{"formula": "SnGe₂SiO₈", "sg": "#65", "case": "neutral vacancy on the O sublattice (V_O) (next to 2 Ge and 1 Sn), 24-atom cell, chemical potentials of the pure elements", "xc": "r²SCAN", "defect formation enthalpy ΔHf [eV]": 4.4}
{"formula": "Bi₂Sb₂SeSTe₄", "case": "Pb atom occupying a Sb lattice site (Pb_Sb) (site 2 of 2) in a sheet, on 1 of 4 sublattice sites", "xc": "PBEsol", "remark": "doubtful", "work function [eV]": 5.8}
{"formula": "tetragonal HfO₂(100) surface", "case": "7.1 Å thick layer", "xc": "MACE-MPA-0 (machine-learned potential)", "surface energy per unit area [J m⁻²]": 1.0}
{"formula": "Sn₄S₇Se", "sg": "#8", "case": "freestanding sheet, 2-layer slab", "xc": "HSE06@PBE", "calculated energy band gap [eV]": 1.8}
{"formula": "zinc blende CdSe(110) surface", "sg": "#216", "case": "4.3 Å thick layer", "xc": "BLYP+D3(BJ)", "surface energy per unit area [J m⁻²]": 0.6}
{"formula": "antifluorite Be₂B", "xc": "PBE", "average DOS within approximately ±0.4 eV of the Fermi level [states/eV per atom]": 0.249}
{"formula": "SrI2", "sg": "Pnma", "case": "Te substituting for I (3-fold site), 1 in 16", "xc": "HSEsol", "calculated width of the largest electronic gap close to EF [eV]": 2.610, "calculated HOMO-LUMO gap [eV]": 1.457, "total spin magnetic moment of the cell [μB]": 1, "largest single-site spin moment (m_max) [μB]": 0.461}
{"formula": "Al₃PAs₂", "sg": "#8", "xc": "HSE03", "calculated energy band gap [eV]": 2.0}